First-principles data

Compound & Space group & Case & Method & Remark & Result \\
\hline
Ti3NbPt12 & P4/mmm & neutral point defect v_Ti (site 1 of 2), 32-atom cell & r2SCAN & - & density of states within about 0.4 eV of the Fermi level 0.489 states/eV per atom \\
Rh3NiB2 & C2/m & neutral point defect v_Ni, 36-atom cell & BLYP & - & density of states within about 0.4 eV of the Fermi level 0.642 states/eV per atom \\
Pd3Ag & Cmmm & neutral point defect N_i, 32-atom cell & v2-sregTM & - & density of states within about 0.4 eV of the Fermi level 0.934 states/eV per atom \\
Fe4Pt5Ni4 & P-1 & - & r²SCAN+rVV10 & - & density of states within about 0.4 eV of the Fermi level 0.652 states/eV per atom; spin polarisation near the Fermi level -57.35 %; largest spin moment on one atom 3.346 μB \\
Hf4PdCu & P4/mmm & neutral point defect Pd_Cu, 54-atom cell & r²SCAN+SOC & - & density of states within about 0.4 eV of the Fermi level 0.636 states/eV per atom \\
Sc2Ti2BiSb & I4mm & - & MS-B86bl & - & density of states within about 0.4 eV of the Fermi level 1.066 states/eV per atom \\
Ti2C & I4_1/amd & point defect Ge_C, 1 in 8 & PBEsol & - & density of states within about 0.4 eV of the Fermi level 0.617 states/eV per atom \\
Zr4BN3 & Pm-3m & neutral N vacancy, 32-atom cell & r2SCAN & - & density of states within about 0.4 eV of the Fermi level 0.289 states/eV per atom \\
Ni7Sn8 & P2/m & neutral point defect Ni_Sn (next to 7 Ni), 30-atom cell & r2SCAN & - & density of states within about 0.4 eV of the Fermi level 0.522 states/eV per atom \\
NbRh5Si & P4/mmm & - & v2-sregTM & - & density of states within about 0.4 eV of the Fermi level 0.709 states/eV per atom \\
ScFe4Si2 & P4_2/mnm & - & PBEsol & - & density of states within about 0.4 eV of the Fermi level 0.846 states/eV per atom; spin polarisation near the Fermi level -3.51 %; largest spin moment on one atom 0.939 μB \\
Sr2Au4AlSn3 & P-4m2 & neutral point defect v_Au (site 2 of 3), 30-atom cell & WC & - & density of states within about 0.4 eV of the Fermi level 0.431 states/eV per atom \\
Pd12AgSn3 & P4/mmm & point defect Pb_Sn (site 1 of 2), 1 in 6 & r2SCAN & - & density of states within about 0.4 eV of the Fermi level 0.637 states/eV per atom \\
Ge5Se5S & Cm & - & r2SCAN & - & density of states within about 0.4 eV of the Fermi level 0.359 states/eV per atom \\
Ru2CuZn9 & P4/mmm & neutral point defect Ru_Zn (site 4 of 4), 48-atom cell & PBEsol & - & density of states within about 0.4 eV of the Fermi level 0.465 states/eV per atom \\
PtTa2S2Se4 & - & nanosheet & HSE06 & - & density of states within about 0.4 eV of the Fermi level 0.091 states/eV per atom \\
In3PAs2 & P-3m1 & neutral P vacancy, 24-atom cell & rMS-RPBEl & - & density of states within about 0.4 eV of the Fermi level 0.378 states/eV per atom \\
YNiZn11 & P-1 & - & HSE06 & - & density of states within about 0.4 eV of the Fermi level 0.299 states/eV per atom \\
PdAgF4 & P2_1/c & - & HSE06 & doubtful: a missing or small moment may come from starting with too little spin, or none & density of states within about 0.4 eV of the Fermi level 0.168 states/eV per atom \\
La3Te4 & I-43d & neutral He interstitial, 28-atom cell & PBEsol & - & density of states within about 0.4 eV of the Fermi level 0.719 states/eV per atom \\
HfTa2Nb2C5 & R-3m & neutral point defect v_Hf, 40-atom cell & OFR2 & - & density of states within about 0.4 eV of the Fermi level 0.319 states/eV per atom \\
Pd3As & P1 & - & HSE06 & - & density of states within about 0.4 eV of the Fermi level 0.317 states/eV per atom \\
Pd5SnP & P4/mmm & point defect In_Sn, 1 in 4 & LDA & - & density of states within about 0.4 eV of the Fermi level 0.363 states/eV per atom \\
Ag2Cu7 & C2/m & - & PBEsol & - & density of states within about 0.4 eV of the Fermi level 0.296 states/eV per atom \\
RuCo6 & R-3m & point defect Ni_Ru, 25% Ni & PBEsol & - & density of states within about 0.4 eV of the Fermi level 1.249 states/eV per atom; spin polarisation near the Fermi level -42.47 %; net spin moment of the cell 37.99 μB; largest spin moment on one atom 1.681 μB \\
Mg2NiAg & Fm-3m & Cu substituting for Ag, 1 in 8 & r2SCAN & - & density of states within about 0.4 eV of the Fermi level 0.410 states/eV per atom \\
RhCu2Zn5 & C2/m & neutral Rh-on-Zn antisite (next to 4 Rh and 8 Zn), 32-atom cell & PBEsol & - & density of states within about 0.4 eV of the Fermi level 0.291 states/eV per atom \\
ZrIrCo4 & F-43m & - & LDA & - & density of states within about 0.4 eV of the Fermi level 1.361 states/eV per atom; spin polarisation near the Fermi level -51.24 %; largest spin moment on one atom 1.371 μB \\
Nb3In & Pm-3n & - & r²SCAN+SOC & - & density of states within about 0.4 eV of the Fermi level 1.251 states/eV per atom \\
HfTa2SnSe8 & P2/m & - & MS1 & - & density of states within about 0.4 eV of the Fermi level 0.230 states/eV per atom \\
In4Au3SnBi & P3m1 & point defect Cd_In (site 2 of 4), 1 in 16 & HSE06 & - & density of states within about 0.4 eV of the Fermi level 0.319 states/eV per atom \\
La2Mn3ZnGe4 & P-4m2 & neutral point defect v_La, 30-atom cell & PBEsol & - & density of states within about 0.4 eV of the Fermi level 0.607 states/eV per atom; spin polarisation near the Fermi level -22.20 %; net spin moment of the cell 22.64 μB; largest spin moment on one atom 3.253 μB \\